Computed values

Calculations on Mg₂CdPd₃Zn₂ (Immm) with r2SCAN+rVV10 yield a DOS within ~0.4 eV of EF of 0.239 states/eV per atom and a mixing enthalpy with respect to Immm Mg₃Pd₃Zn₂ and Immm Cd₃Pd₃Zn₂ of -17.09 meV per atom.

Calculations on ZrTi (P-3m1) (2 + 2 superlattice) with r2SCAN yield a computed energy band gap of 0.0 eV.

Calculations on Cd2MnI5Cl (Cm) (+3% uniaxial strain along [100]) with rVV10 yield a lowest zone-center optical phonon frequency (negative if imaginary) of 30.95 1/cm.

Calculations on NiCo2SiGe (P-6m2) (at 12 GPa) with PBEsol yield a ρ(300 K) of 13 μΩ cm.

With SCAN+rVV10, we obtain for AgZn₂InO₄ (I4̄2m) a formation energy from the elements of -1.3 eV/atom.

Calculations on NaGaIn₂Cl₆ (R3̄) with PET-MAD-S 1.6 (machine-learned potential) yield a Hill-averaged shear modulus GH of 5.83 GPa, a polycrystalline Young's modulus (Hill) of 15.98 GPa, a Poisson's ratio νH in the Hill approximation of 0.370, a polycrystalline longitudinal sound velocity of 2.878 km s⁻¹, an isotropic aggregate VS of 1.308 km s⁻¹ and a Debye temperature from elastic constants of 148.1 K.

With HSE06, we obtain for wurtzite ZnO a lowest zone-center optical phonon frequency (negative if imaginary) of 99.18 1/cm.

With PET-OMat-S (machine-learned potential), we obtain for VPdGa₂ (P4/mmm) a formation energy from the elements of -0.3 eV/atom.

With vdW-DF3-opt2, we obtain for BaGe₂O₅ (P1̄) an electron band mass of 0.32 m₀.

With HSE06+D3, we obtain for CaAgSeCl (R3̄m) (+1.5% biaxial strain in the (0001) plane) (remark: without LO-TO splitting) a top zone-centre optical mode of 251 1/cm.

With r2SCAN, we obtain for ScHfSnN (P3̄m1) a density of 8.836 g/cm³, a mean NN distance of 2.445 Å, a unit-cell parameter a of 3.267 Å, a lattice parameter c of 14.49 Å and a ⟨d⟩ from the Hf site to its 3 NNs of 2.261 Å.

With optB88-vdW, we obtain for GaAsSSe₃ (P1) a computed energy band gap of 0.5 eV.